DFT results

compound; symmetry; functional; electron-phonon coupling parameter; electron mean free path at room temperature [nm]
ZrGe₂; Fddd; DFT (PBEsol); 0.372; 10.02